DFT results

ordered AlAs₀.₅Sb₀.₅ (P4̄m2, No. 115), (001)-plane biaxial strain: +1% by PBEsol+SOC (remark: without LO-TO splitting) => top optical phonon 349 cm⁻¹
LiNbO₂ (lithium niobite) (P6₃/mmc, No. 194), P = 4 GPa by PBEsol => lattice constant a 2.875 Å, lattice constant c 10.26 Å, density 5.962 g/cm³, mean distance to the nearest neighbour 2.088 Å, shortest distance from O to its first shell of neighbours 2.078 Å, longest distance from O to its first shell of neighbours 2.118 Å [measured: LiNbO2 (hexagonal, P63/mmc) at ambient pressure: a = 2.906, c = 10.447 Å (X-ray powder diffraction)]
zinc blende ZnSe by HSEsol => theoretical band gap 2.38 eV [measured: band gap = 2.6 eV (0 K)]
rutile rhodium(IV) oxide by vdW-DF-cx => density of states within about 0.2 eV of the Fermi level 0.620 states/eV per atom